First-principles data

Ba2 Nb2 O7 (#36) | PBEsol | magnetic moment per atom 0.00 μ_B/atom
Li6BiTaO8 (P2), neutral O vacancy, O-rich | HSE06 | E_f 1.38 eV
O6 Pa1 Rb2 Ta1 (#194) | r2SCAN | depth of the electron polaron state below the conduction band minimum 1.77 eV | stabilization energy due to electron self-trapping 0.87 eV | self-trapping energy of a metal- or metalloid-centered electron polaron 0.87 eV
Mg1 O5 Zr2 (#63) | r2SCAN | crystallographic density Dx 4.42 g/cm^3 | energy relative to the most stable decomposition products 56 meV atom⁻¹ | cohesion energy 6.90 eV atom⁻¹